DFT results

According to DD-PBE0 on HSE06 geometries, the point defect Mo_In in bixbyite In₂O₃ (charge +1, spin 1, on the In site with 6 O at a mean 2.19 Å, about C2 symmetry, nucleus: In with 6 O at 2.12 to 2.30 Å, 3.39 Å from the atom with the most spin, mean of 2 alike) has a quadrupole coupling eQVzz/h of ¹¹⁵In of -91.2 MHz and a net spin on the atom (in its Voronoi cell) of 0.006 electrons.